DFT results

| formula | symmetry | case | theory | c44 [GPa] | Poisson's ratio (Voigt–Reuss–Hill average) | aggregate compressional wave velocity VP [km s⁻¹] | speed of sound (shear waves, polycrystal) [km s⁻¹] | Debye temperature ΘD from the average sound velocity [K] |
|---|---|---|---|---|---|---|---|---|
| Cu2In2SnSb | #160 | on the lattice of Au2In2SnSb | DFT-r2SCAN | 11.82 | 0.327 | 2.766 | 1.403 | 160.5 |
| LaMnNP | #129 | - | MACE-MPA-0 (machine-learned potential) | 79.76 | 0.301 | 6.056 | 3.233 | 439.1 |